First-principles data

We ran PBE on Ta2Te5 (I4/mmm) and found that its formation enthalpy is 0.19 eV/atom.
We ran PBEsol on GeSi11 (P3m1) and found that its formation enthalpy is 0.02 eV/atom.
When LaPTe3 (P21/m) is calculated with PBE, the formation enthalpy is -0.71 eV/atom.
We ran PBE on Na2ZrWCl6 (P-3m1) and found that its formation enthalpy is -1.15 eV/atom.